Crystal, Case, Method, Bader charge of the reacting Re atom at the transition state [e], Bader charge of the reacting N atom at the transition state [e], Bader charge of the reacting F atom at the transition state [e]
bare Re(0001), "etch step NF3(g) → F (on 1 Re) + NF2 (on 1 Re) (NF3 breaking its N-F bond), 1.05 nm² cell", r2SCAN+rVV10, -0.01, 0.57, -0.35